First-principles data

Task: estimate the HSE result for the C interstitial near the SiO2/4H-SiC(11-20) interface (0.8 Å into the amorphous SiO2 from interface 1, bonded to 1 C + 1 O at charge +2, bonded to 1 C + 1 O + 1 Si at charge 0) (remark: one site in one model; this method missed its lab check).
Answer: isotropic C-13 hyperfine coupling of the atom with the most spin (charge state +1) 244.8 MHz